Simulation summary

Calculations on the reaction CH3CH2OH* → CH2CH2OH* + H* on Rh(111) precovered with 1.9 (Cp) per nm² (1.57 nm² cell) with r2SCAN+rVV10//rev-vdW-DF2 (remark: the same calculation in rev-vdW-DF2 missed its lab check on clean surfaces' barriers; any barrier to entering the layer is left out; the slab's lower magnetic state isn't used) yield an energy of the transition state relative to the gas-phase reactant of -0.12 eV.

Calculations on the reaction CH3CH(CH3)OH* → CH3CH(CH3)O* + H* on Mo(110) precovered with 5.3 I per nm² (1.12 nm² cell) with rev-vdW-DF2 (remark: this method missed its lab check on clean surfaces' barriers; any barrier to entering the layer is left out) yield an energy of the transition state relative to the gas-phase reactant of -0.26 eV.

With r2SCAN+rVV10//rev-vdW-DF2, we obtain for H2O* → OH* + H* on Ir(111) already carrying 2.9 × 10¹⁴ PF3/cm² (surface cell area 1.03 nm²) (remark: the same calculation in rev-vdW-DF2 missed its lab check on clean surfaces' barriers; any barrier to entering the layer is left out) an energy of the transition state relative to the gas-phase reactant of 0.16 eV.

With optB88-vdW//rev-vdW-DF2, we obtain for CH3OH* → CH3O* + H* on Ru(0001) already carrying 2.9 × 10¹⁴ PF3/cm² (surface cell area 1.02 nm²) (remark: the same calculation in rev-vdW-DF2 missed its lab check on clean surfaces' barriers; any barrier to entering the layer is left out) an energy of the transition state relative to the gas-phase reactant of -0.02 eV.